According to RPBE, cubic Sc4PtAl (F-43m) (compare: mixture) has a band gap in RPBE of 0.00 eV.
According to RPBE, Ga2Hf5N3 (R-3m) (compare: mixture) has a band gap in RPBE of 0.00 eV.